First-principles data

crystal, symmetry, system, theory, remark, result
ordered Mg₀.₁₂₅Zn₀.₈₇₅Se, F-43m, "As-for-Mg substitution (As_Mg), an ordered alloy", HSE, the host's gap may be too narrow, transition level above valence band (+2/+1) 0.33 eV; transition level below conduction band (+2/+1) 2.16 eV; transition level above valence band (+1/0) 1.87 eV; transition level below conduction band (+1/0) 0.62 eV; transition level above valence band (0/-1) 2.28 eV; transition level below conduction band (0/-1) 0.22 eV
reaction of H₃PO₄ with SiF₃–OSi(OH)₃ (model compound for SiO₂) that cleaves the Si–O linkage in aqueous solution, -, "2 further explicit waters, etchant at 1 mol/L, associative path", ωB97M-V/SMD//B3LYP-D4, this method missed its lab check; the vibrations don't confirm a saddle, electronic energy of the fourth transition state relative to the separated reactants (Si-O breaks) -28.2 kJ/mol
gaseous Rh(SiHCl2)Cl2, -, -, ωB97M-V//ωB97X-D3(BJ), a ground state's spin is unsure, energy of the triplet relative to the singlet 0.5 kJ/mol
"hydroxylated monoclinic HfO2(-111), with 2.3 terminal OH and 2.3 bridging OH per nm²", -, "band of the O-H stretch of hydrogen-bonded OH bonded to two Hf (one mode per cell) at the reacting site before the step OH* + MeSO3H → O3SMe* + H2O, 1.3 nm² cell", GGA-PBEsol, such values missed their lab check in r2SCAN+rVV10, harmonic wavenumber 2687 cm-1
hydroxyl-terminated wurtzite ZnO(0001) with bridging OH at a surface density of 5.6 nm⁻², -, "N atom (in C6H16NSi; bonded to 2 C and Si) of reacted SiH3(NiPr2) (split into C6H16NSi (on O) and H (on Zn)), coverage 0.92 per nm²", r2SCAN ΔSCF on r2SCAN+rVV10 geometries, "its lab check passed, but had no case like this; the slab has an unscreened polarization field; the slab's own field lowers the top's lines by roughly 0.2 eV against the substrate's; other products may be lower", "core-level N 1s binding energy (from the vacuum level of the adsorbate-free surface, calibrated to one measured line) 401.59 eV"
V_O near the a-HfO₂/a-Al₂O₃ interface, -, "4.1 Å into the amorphous HfO2 from interface 1, at a site bonded to 3 Hf", HSE, one site in one model; shallow levels aren't counted; a lower structure may be missing, stable charge with the Fermi level at the VBM of amorphous HfO2 2 e; stable charge with the Fermi level at the CBM of amorphous HfO2 -2 e
gas-phase ligand exchange between MoO(CH₃)₂Cl₂ and Al(CH₃)₃ to form MoO(CH₃)₃Cl and Al(CH₃)₂Cl, -, -, PBE0-D3(BJ)//ωB97X-D3(BJ) (ωB97X-V for some structures), not checked against measurements, "activation enthalpy at 298 K (from separated reactants, singlet path) -31.0 kJ/mol"
amorphous InGaO_x (In/Ga = 1/2), -, "O atom (bonded to 1 In and 3 Ga; to 1 In and 2 Ga without the defect; 2.80 Å from the defect) at an O vacancy holding one H (charge -1; as H on metal; the missing O was bonded to 1 In and 2 Ga; nearest metals Ga at 1.6 Å, In at 1.7 Å, Ga at 2.1 Å, Ga at 3.2 Å and Ga at 3.8 Å)", LAK on r2SCAN geometries, "such values missed their lab check; a learned potential made the glass; metals trap two of the electrons, and in HSE06 such forms are almost never as stable as charge +1", quadrupole coupling C_Q of ¹⁷O 2.77 MHz
clean (110) surface of tantalum, -, "adsorbed product of the step BH3 → BH2* + H*, coverage 0.81 per nm²", r2SCAN on r2SCAN+rVV10 geometries, the product may have lower forms, work function with the adsorbate 4.75 eV
(0001) face of bare rhenium, -, "ordered monolayer of the thiol C6H6S (R-SH → RS* + ½ H2, R = phenyl), 4.36 molecules per nm², 2 per cell", rev-vdW-DF2, this kind of calculation missed its lab check, "monolayer thickness (from the uncoated surface's top atom to the molecules', not counting H) 5.9 Å"
hexagonal lanthana, -, "H–Si complex (Hᵢ–Si_La), charge -2, C1 symmetry, local vibrational mode: the 3rd highest of 5", r²SCAN, the structure may be metastable in r2SCAN, harmonic wavenumber 814 cm-1
protolytic elimination of HBr from WBr₅ + CH₃OH to form W(CH₃O)Br₄ in the gas phase, -, -, ωB97X-D3(BJ), -, W-O distance (new bond in the first product) 1.78 Å; W-O Mayer bond order (new bond in the first product) 1.31; Hirshfeld charge on the W in the first product 0.49 e; H-Br distance (new bond in the second product) 1.42 Å; H-Br Mayer bond order (new bond in the second product) 0.99